Calculated properties

Compound; Symmetry; Theory; Remark; Ni3B–Co3B mixing energy (I-42m endmembers as reference) [meV atom⁻¹]
Co5Ni7B4; P1, no. 1; HISS; doubtful: it includes the strain energy of another functional's geometry; -86.32
CoNi2B; P1, no. 1; PET-OMat-S (machine-learned potential); doubtful: the cells may differ in a second way, such as a distortion that only some of them made, so their differences needn't come from the stated change; 36.70